compound & space group & theory & result \\
\hline
BaPbRuGe$_2$ & I4mm & PBEsol & atomic volume 23.2 Å³ per atom \\
CrAsSiO & Pmma & SOGGA11 & calculated bandgap 0.00 eV \\